Computed values

compound, space group, system, theory, remark, result
BaGa3Si, I4mm, "V_{Ga}^{0} center (5-fold site), supercell size: 45 atoms", HSE06, -, density of states within about 0.4 eV of the Fermi level 0.234 states/eV per atom
Pt10InGa5, P2/m, -, PBEsol, -, bulk modulus 201 GPa
Au2Cu3In, P-62m, -, PBEsol, -, bulk modulus 139 GPa
V2CrB6, P6/mmm, -, SevenNet-0 (machine-learned potential), without LO-TO splitting, highest zone-center phonon frequency 929 cm⁻¹
ScNi4Zn, F-43m, "Zn_{Ni}^{0} center, supercell size: 24 atoms", r2SCAN, -, density of states within about 0.4 eV of the Fermi level 0.655 states/eV per atom
Ti3Ta2Al2C3, R3m, "V_{C}^{0} center (site 3 of 3), 40-atom simulation cell, with respect to the elemental phases", SOGGA, doubtful: it includes the strain energy of another functional's geometry, formation energy 3.34 eV
In7P2As2Sb3, P1, -, HSE06, -, calculated widest gap near the Fermi level 0.211 eV; calculated gap between filled and empty levels 0.211 eV
diniobium trioxide (Nb2O3), C2/c, -, SevenNet-l3i5 (machine-learned potential), -, formation energy -2.18 eV per atom
IrNi8, I4/mmm, "neutral H interstitial, 27-atom cell", r2SCAN, -, density of states within about 0.4 eV of the Fermi level 1.097 states/eV per atom; spin polarisation near the Fermi level -67.20 %; net spin moment of the cell 21.04 μB; largest spin moment on one atom 0.900 μB
FeCoNi3, Cmcm, -, PBEsol, -, volume 10.5 Å³ per atom
paraelectric SnPS3, -, -, HSE06, -, calculated widest gap near the Fermi level 2.519 eV; calculated gap between filled and empty levels 2.519 eV
lead diselenide (PbSe2), Pnnm, "V_{Se}^{0} center, supercell size: 24 atoms", r2SCAN0, -, calculated widest gap near the Fermi level 1.826 eV; calculated gap between filled and empty levels 1.826 eV
CaCu2Sb2O4Se2, C2/m, "Bi_{Sb} center, substitution level 1/8", HSE06+D3(BJ), -, density of states within about 0.4 eV of the Fermi level 0.246 states/eV per atom
TiVAl2, I4/mmm, "(100) surface, 9.6 Å film", PET-OMat-S (machine-learned potential), -, surface energy 1.68 J/m²
Hf2CrSi2, P4/mbm, "W_{Cr} center, substitution level 1/6", N12, -, substitution energy -0.27 eV
(110) Ti4TaRu5 surface, P4/mmm, thickness t = 4.3 Å, r2SCAN+SOC, doubtful, density of states within about 0.2 eV of the Fermi level 0.618 states/eV per atom
Y4RuIr2, R-3m, -, HSEsol, -, density of states within about 0.2 eV of the Fermi level 0.404 states/eV per atom
(001) CoPd2 surface, C2/m, thickness t = 5.9 Å, r2SCAN, doubtful: this method may have relaxed the cell to another structure than the given one, work function 4.63 eV
(101) HfTa4Si3 surface, I4/mcm, thickness t = 6.8 Å, r2SCAN+SOC, doubtful: it includes the strain energy of another functional's geometry, surface energy 2.11 J/m²
scandium thiophosphate (ScPS4), -, "Ti_{Sc} center in a sheet, substitution level 1/6", HSEsol, -, calculated widest gap near the Fermi level 2.313 eV; calculated gap between filled and empty levels 2.313 eV; net spin moment of the cell 1 μB; largest spin moment on one atom 0.871 μB
WMo3P6Sb2, Cm, -, LDA, -, density of states within about 0.4 eV of the Fermi level 0.233 states/eV per atom
Zr3RhCo2Ga3, P-62m, "(10-10) surface, 12.0 Å film", HSEsol, -, calculated band gap 0.00 eV
HfAuN, -, "(010)-oriented slab, ~10 Å thick, indexed on the ordered crystal's axes, outermost Au replaced by Cu", HISS, -, work function 3.27 eV
(110) Mn2FeAl3 surface, P4/mmm, thickness t = 8.0 Å, PBEsol, -, surface energy 2.24 J/m²
Sr2ScIr4Ge3, P-4m2, "Al substituting for Ge (4-fold site), 1 in 12", PBEsol, -, substitution energy -0.26 eV
(10-10) Zn6Se5Te surface, P31m, thickness t = 6.0 Å, HSE06, -, calculated smallest direct gap 3.187 eV
Ba2Pt4NiGe3, P-4m2, "V_{Pt}^{0} center (site 2 of 3), 30-atom simulation cell, with respect to the elemental phases", vdW-DF3-opt2, doubtful: it includes the strain energy of another functional's geometry, formation energy 1.16 eV
YSeF, P63/mmc, "(10-10) surface, 10.5 Å film", r2SCAN, -, surface energy 0.97 J/m²
CaCu2As2, P4/nmm, -, HSE06, -, calculated band gap 0.00 eV
Fe7B3, P6_3mc, "C_{i}^{0} center, supercell size: 40 atoms", r2SCAN, -, largest shift of a host atom 0.072 Å
(10-10) Ti3TaNb2Ru6 surface, P-3m1, thickness t = 7.6 Å, HISS, doubtful: it includes the strain energy of another functional's geometry, surface energy 2.86 J/m²
Hf3S2Se2Te2, C2, -, r2SCAN+D3(BJ), -, formation energy -1.47 eV per atom